Computed values

At the DD-PBE0 on HSE06 geometries level, a Si vacancy defect in HfSiO4 (hafnium(IV) silicate) (space group I41/amd) (charge 0, spin 1, about C1 symmetry, nucleus: Si with 4 O at 1.62 to 1.64 Å, 3.08 Å from the atom with the most spin) (remark: a lower, rearranged state exists; the state is in doubt) shows a net spin within the atom's Voronoi cell of 0.000 electrons.
According to r2SCAN-D4/SMD//B3LYP-D4, the Si–H hydrolysis step for SiH(SiH3)2-H in water, facilitated by NH3 (silicon cluster model) (extra explicit waters: 3, etchant: 1 M, mechanism: associative) (remark: this method missed its lab check) has a Gibbs free energy barrier at 25 °C (largest rise from the reactants or any preceding minimum) of 75.7 kJ mol⁻¹ and a log10(k_Eyring/s⁻¹) per bond at 25 °C with 1 mol/L etchant of -0.5.
According to PBEsol, the Σ39 (752)[-111] symmetric tilt grain boundary in diamond-cubic Si (remark: not checked against measurements) has a W_sep of 2.65 J/m².
According to r2SCAN+rVV10//rev-vdW-DF2, CF2O adsorbed on the Rh (111) facet (remark: the same calculation in rev-vdW-DF2 missed its lab check; the slab's lower magnetic state isn't used) has a ΔE_ads (negative for stable adsorption) of -0.88 eV and a ΔEf [H2O(g)/CH4(g)/HF(g)/H2(g) reference] of 2.12 eV.
At the CCSD(T)//ωB97X-D3(BJ) level, electron-impact ion-pair formation from gas-phase TaI2 giving TaI⁺ and I⁻ (remark: not checked against measurements; a ground state's spin is unsure) shows an Eth (thermochemical, 0 K) of 7.92 eV.
At the r²SCAN level, a Na-for-Ga substitution in α-gallium mononitride (defect charge of -2) (remark: such values missed their lab check, which had only other elements) shows a Ga 2p core-electron binding energy shift ΔCEBE referenced to defect-free bulk (initial-state model, mean of 11 atoms at a distance of 3.2 Å from the defect centre) of -0.95 eV.
According to r²SCAN, antipolar o-HfO2 (Pbca) with 6.25% of cation sites occupied by Gd and 6.25% by Nb (fully relaxed, single Hf28Gd2Nb2O64 SQS) (remark: not checked against measurements) has a ΔE relative to the polar Pca2_1 phase of -13.9 meV per formula unit.
According to r²SCAN, Li substituting for Ir at the (111) coherent twin boundary in Ir (iridium) (space group Fm-3m) has a QTAIM charge of Li in the site adjacent to the fault plane of 0.85 e, a nearest-neighbor distance of Li on the site nearest the fault plane of 2.702 Å, a Bader charge of Li far from the fault of 0.85 e, a shortest interatomic distance to Li at a site far from the fault of 2.696 Å and a relaxation volume far from the fault of -2.7 Å3.
According to LAK on r2SCAN geometries, a Zn atom (bonded to 4 O; to 5 O without the defect; 3.65 Å from the defect) at an O vacancy (charge +2; the missing O was bonded to 1 Ga and 2 Zn; nearest metals Ga at 2.0 Å, Zn at 2.1 Å, Zn at 2.7 Å, Ga at 3.1 Å and Ga at 3.1 Å) in amorphous InGaZnO4 (cooled at 3 K/ps) (remark: such values missed their lab check; a learned potential made the glass; the structure isn't a minimum in HSE06; includes a lasting rearrangement of the glass) has a C_Q(⁶⁷Zn) of -10.9 MHz.
At the HISS level, interstitial H near the interface of SiO2 on Si(111) (2.0 Å into the amorphous SiO2 from interface 2, bonded to 1 O at charge +1, bonded to 1 H at charge -1, Fermi level at the VBM of Si, against H2 molecules) (remark: one site in one model; not checked against measurements) shows a ΔHf (q = +1) of 0.30 eV.
At the RPBE//rev-vdW-DF2 level, AlI(ads) on RhAl(110) with Al/Rh termination (remark: the same calculation in rev-vdW-DF2 missed its lab check) shows a ΔE_ads (negative for stable adsorption) of -2.69 eV and a formation energy with Al(s), HI(g) and H2(g) as reference states of -2.29 eV.
At the r²SCAN level, a Bi-for-Si substitution in α-quartz silicon(IV) oxide (space group P3221) (most favourable atomic arrangement for each defect charge) (remark: not checked against measurements) shows a minimum principal component of the elastic dipole tensor, charge state +1, Fermi level at the valence band maximum (positive for expansion) of -1.4 eV, a second-largest principal value of the elastic dipole tensor Pij at q = +1 with the Fermi level at the valence band edge (positive sign for expansion) of 2.7 eV and a largest elastic dipole eigenvalue at charge +1, Fermi energy at the valence-band maximum (positive if the lattice expands) of 4.3 eV.
According to r²SCAN, Pd on Ge's site in zinc-blende GeSi (space group F-43m) (ordered model, neutral) (remark: rough, as its electronic state depends on the k-points) has an off-centre shift of palladium relative to the lattice site of 0.20 Å.
At the ωB97X-D3(BJ) level, gaseous GeMe3(OH)⁺ (doublet, cation of: hydroxytrimethylgermane) shows a maximum Hirshfeld spin on an individual methyl ligand of 0.67 and a Hirshfeld spin population on the hydroxo ligand of 0.09.
At the PBEsol level, the Σ11 (554)/(-1-18)[1-10] asymmetric tilt grain boundary in bcc W (remark: not checked against measurements) shows a W_sep of 5.47 J/m².
At the r²SCAN level, a Zn atom (bonded to 5 O; 2.97 Å from the defect) at an O vacancy holding one H (charge +1; as H on metal; the missing O was bonded to 2 In and 2 Zn; nearest metals Zn at 2.0 Å, In at 2.3 Å, Zn at 2.4 Å, In at 2.5 Å and Zn at 2.9 Å) in amorphous indium gallium zinc oxide with an atomic ratio of In:Ga:Zn = 5:1:6 (remark: not checked against measurements; a learned potential made the glass; without the cell's charged background, about 0.2 eV higher per unit of positive charge; with the core hole its sign may differ) shows an initial-state Zn 1s core-level shift (CLS) from the mean Zn binding energy in the defect-free film of -0.10 eV and an initial-state zinc 1s core-electron binding energy minus that of the same atom without the defect of 0.01 eV.
At the harmonic transition-state theory on RPBE//rev-vdW-DF2 level, the dissociation of adsorbed RuF into adsorbed Ru and F on Ru(0001) with 15.7 preadsorbed Si atoms per nm² (cell cross-section 1.02 nm^2) (remark: the barrier may be too high, as the path starts above the reactants' lowest state; the saddle has no imaginary mode on a rigid slab; the layer is metastable; an earlier saddle may be higher) shows a log10 of the rate constant of the forward reaction in s⁻¹ at 200 °C of 5.3, a log10 of the rate constant of the forward reaction in s⁻¹ at 300 °C of 6.5, a log10 of the rate constant of the forward reaction in s⁻¹ at 400 °C of 7.4 and a log10 of the site-normalized backward rate constant in s⁻¹ at unit coverages, 300 °C of 7.8.
According to optB88-vdW//rev-vdW-DF2, cyclo[C(O)CCHCHCHCHCHCH]* → cyclo[C(O)CCCHCHCHCHCH]* + H* on Cu(111) (remark: not checked against measurements) has a reaction energy relative to isolated adsorbed species, without coadsorbate interactions of 0.78 eV.
At the r²SCAN level, a free-standing 1.33 nm diameter [111] nanowire of RuAl (space group Pm-3m) (54 atoms per repeat, as Al27Ru27) (remark: magnetic here, unlike the bulk, perhaps spuriously; functionals differ widely on its moments) shows a maximum atomic magnetic moment of 0.76 μB, a min. on-site moment μ_min (negative if antiparallel to μ_max) of -0.02 μB and a summed site magnetic moments Σm_i per 54-atom cell of 9.48 μB.
According to ωB97X-D3(BJ), gaseous Si(SiCl3)Cl2⁺ (singlet, cation of: dichloro(trichlorosilyl)silicon) has a d(Si–Si) of 2.357 Å, a distance between the central Si atom and a coordinating Cl atom of 1.963 Å, a Cl-Si-Cl angle (at the central atom) of 116 degrees, a smallest Cl-Si-Si angle (at the central atom) of 121 degrees and a largest Cl-Si-Si angle (at the central atom) of 123 degrees.
According to scalar-relativistic r2SCAN, the hydrogen–barium neutral-atom pair in isolation (putative electronic ground state) has a relative energy E_rel of the second-lowest vs. the lowest electronic configuration found at 0.45 Å of 0.49 eV, a relative energy E_rel of the second-lowest vs. the lowest electronic configuration found at 0.5 Å of 0.54 eV and a relative energy E_rel of the second-lowest vs. the lowest electronic configuration found at 0.6 Å of 0.88 eV.
According to r²SCAN, a Ga atom (bonded to 4 O at 1.79 to 1.97 Å) in amorphous Ga2O3 (defect-free, quenched sample 2) (remark: such values missed their lab check; a learned potential made the glass) has a gallium-71 quadrupolar coupling C_Q of 35.0 MHz and an asymmetry parameter η of the electric field gradient tensor of 0.18.
At the ωB97M-V//r2SCAN+rVV10 level, AlCl3 adsorbed on Ge(100)-(2×1), with one Cl on each dimer atom (coverage 0.78 per nm², intact) (remark: not checked against measurements) shows an Ead referenced to 0.5 Al2Cl6 of -0.37 eV.
At the LAK on r2SCAN geometries level, an In atom (bonded to 5 O; 2.86 Å from the defect) at interstitial H (charge -1; as a hydroxyl; nearest metals In at 2.7 Å, In at 2.7 Å, In at 2.9 Å, In at 3.1 Å and Zn at 3.1 Å) in amorphous In-Zn oxide (In:Zn = 1:1) (remark: such values missed their lab check, which had only other elements; a learned potential made the glass; it may ionize in a larger cell; metals trap two of the electrons, and in HSE06 such forms are almost never as stable as charge +1; includes a lasting rearrangement of the glass; the sign means little, as η is near 1) shows a ¹¹⁵In quadrupole coupling C_Q (eQV_zz/h) of 131 MHz.